DFT results

1. ilmenite NaSbO3 (space group R-3), (10-11) surface, 18.0 Å film: r2SCAN EA 4.41 eV
2. IrNiGe2 (space group Pmn21), (100) surface, 7.3 Å film: PBEsol calculated band gap 0.00 eV
3. ordered Mo0.5W0.5S2 (space group C2/m, #12), freestanding sheet, 2-layer-thick film: PBE+D3(BJ) cleavage energy Ecl 0.56 J/m2
4. ordered PbS0.5Se0.5 (space group P4mm, #99), (110) facet, 12.3 Å thick: HSE06@PBE E_vac − E_VBM 4.84 eV
5. ordered In2Si1.5Ge0.5O7 (space group R-3m, #166): PBE density 6.249 g/cc, avg. NN distance rNN 1.897 Å, a-axis length 6.724 Å, lattice parameter c 17.11 Å, average bond length from Ge to its 6 closest atoms 1.930 Å, average bond length from Si to its 6 closest atoms 1.815 Å
6. TiO2, (110) film, about 12 Å thick, with Se for the outermost O: PBEsol (remark: doubtful) spin polarization near the Fermi level 23.81 %
7. MgSn5O6 (space group Pmm2): HSE06@PBE calculated band gap 0.53 eV
8. GaSb, (11-20) film, about 8 Å thick: PBE EA 3.81 eV
9. ordered Ga0.5Al0.5N (space group Pmn2_1, #31), (100) facet, 9.4 Å thick: PBEsol E_vac − E_VBM 5.92 eV
10. tin lead oxide Sn9Pb3O16 (space group C222, #21): MACE-MPA-0 (machine-learned potential) shear sound speed (polycrystalline) 1.544 km/s, Debye temperature from elastic constants 195.9 K
11. Si2CGe (space group Pmn21): PBE E_form 0.19 eV/atom
12. ordered AlP0.5As0.5 (space group P3m1, #156), neutral vacancy on the aluminum sublattice (site 5 of 6), supercell of 48 atoms: r2SCAN average displacement of first-nearest-neighbor atoms away from the defect site 0.087 Å, greatest distance moved by any host atom 0.282 Å